Computed values

compound; system; functional; remark; initial-state In 1s core-level shift (CLS) from the mean In binding energy in the defect-free film [eV]; In 1s BE shift (initial state only, same atom, defective minus pristine) [eV]
amorphous In-Zn mixed oxide with a molar In-to-Zn ratio of 1:2; "In atom (bonded to 5 O; 2.54 Å from the defect) at an O vacancy holding two H (charge +2; as one H on metal and a hydroxyl; the missing O was bonded to 1 In and 3 Zn; nearest metals Zn at 1.9 Å, Zn at 2.0 Å, In at 2.2 Å, Zn at 2.2 Å and Zn at 2.8 Å)"; r2SCAN; "not checked against measurements; a learned potential made the glass; without the cell's charged background, about 0.2 eV higher per unit of positive charge; with the core hole its sign may differ"; 0.37; 0.30
amorphous In-Ga-Zn oxide (In:Ga:Zn = 2:1:2); "In atom (bonded to 6 O; to 5 O without the defect; 3.91 Å from the defect) at an O vacancy holding one H (charge -1; as H on metal; the missing O was bonded to 2 In and 1 Ga; nearest metals Ga at 1.6 Å, In at 1.6 Å, In at 2.8 Å, Ga at 3.2 Å and Zn at 3.5 Å)"; r2SCAN; "not checked against measurements; a learned potential made the glass; it may ionize in a larger cell; metals trap two of the electrons, and in HSE06 such forms are almost never as stable as charge +1; without the cell's charged background, about 0.2 eV higher per unit of positive charge; with the core hole its sign may differ"; 0.08; 0.23
amorphous 3:2:1 indium-gallium-zinc oxide; "In atom (bonded to 6 O; 3.61 Å from the defect) at an O vacancy (charge +2; the missing O was bonded to 1 In, 1 Ga and 2 Zn; nearest metals Ga at 2.3 Å, Zn at 2.3 Å, Zn at 2.5 Å, In at 2.6 Å and Zn at 3.1 Å)"; r2SCAN; "not checked against measurements; a learned potential made the glass; without the cell's charged background, about 0.2 eV higher per unit of positive charge; with the core hole its sign may differ"; -0.16; 0.14
amorphous In-Zn oxide (In:Zn = 2:1); "In atom (bonded to 5 O; to 6 O without the defect; 2.43 Å from the defect) at an O vacancy with one H 2.5 Å away (charge -1; as H on metal; the missing O was bonded to 4 In; the metals nearest to the vacant site are In at 1.6 Å, In at 1.9 Å, In at 2.4 Å, In at 2.6 Å and Zn at 3.6 Å)"; r2SCAN; "not checked against measurements; a learned potential made the glass; it may ionize in a larger cell; metals trap two of the electrons, and in HSE06 such forms are almost never as stable as charge +1; without the cell's charged background, about 0.2 eV higher per unit of positive charge; with the core hole its sign may differ"; 0.14; 0.30
non-crystalline InGaZnO4 formed by cooling at 3 kelvin per picosecond; "In atom (bonded to 5 O; to 6 O without the defect; 2.00 Å from the defect) at an O vacancy (charge +2; the missing O was bonded to 2 In and 1 Ga; nearest metals In at 2.0 Å, Ga at 2.1 Å, Ga at 2.5 Å, In at 2.7 Å and Ga at 3.3 Å)"; r2SCAN; "not checked against measurements; a learned potential made the glass; without the cell's charged background, about 0.2 eV higher per unit of positive charge; with the core hole its sign may differ"; 0.60; 0.26
amorphous 4:1:1 indium-gallium-zinc oxide; "In atom (bonded to 5 O; to 6 O without the defect; 2.56 Å from the defect) at an O vacancy (charge +2; the missing O was bonded to 4 In; nearest metals In at 2.0 Å, In at 2.3 Å, In at 2.5 Å, In at 2.6 Å and In at 3.1 Å)"; r2SCAN; "not checked against measurements; a learned potential made the glass; includes a lasting rearrangement of the glass; without the cell's charged background, about 0.2 eV higher per unit of positive charge; with the core hole its sign may differ"; 0.30; 0.35
amorphous In-Ga mixed oxide with a molar In-to-Ga ratio of 1:1; "In atom (bonded to 6 O; 3.84 Å from the defect) at an O vacancy holding one H (charge -1; as H on metal; the missing O was bonded to 2 In and 1 Ga; nearest metals Ga at 1.9 Å, In at 2.3 Å, In at 2.5 Å, In at 3.6 Å and Ga at 3.7 Å)"; r2SCAN; "not checked against measurements; a learned potential made the glass; it may ionize in a larger cell; metals trap two of the electrons, and in HSE06 such forms are almost never as stable as charge +1; without the cell's charged background, about 0.2 eV higher per unit of positive charge; with the core hole its sign may differ"; -0.03; -0.16
amorphous In-Zn mixed oxide with a molar In-to-Zn ratio of 5:1; "In atom (bonded to 5 O; 3.96 Å from the defect) at an O vacancy (charge 0; the missing O was bonded to 3 In and 1 Zn; nearest metals In at 2.1 Å, Zn at 2.1 Å, In at 2.1 Å, In at 2.4 Å and In at 3.8 Å)"; r2SCAN; "not checked against measurements; a learned potential made the glass; it may ionize in a larger cell; with the core hole its sign may differ"; -0.26; 0.12